Computed values

Calculations on Cs2HfO3 (Cmcm) with r2SCAN with spin-orbit coupling, ΔSCF scaled to measurement yield an A-band (¹S_0 → ³P_1) absorption energy EA of trivalent bismuth of 3.00 eV. With r2SCAN with spin-orbit coupling, ΔSCF scaled to measurement, we obtain for hafnium(IV) chloride (P2/c) an A-band (¹S_0 → ³P_1) absorption energy EA of trivalent bismuth of 3.77 eV. With r2SCAN with spin-orbit coupling, ΔSCF scaled to measurement, we obtain for BaHf(BO3)2 (R-3) an A-band (¹S_0 → ³P_1) absorption energy EA of trivalent bismuth of 3.52 eV.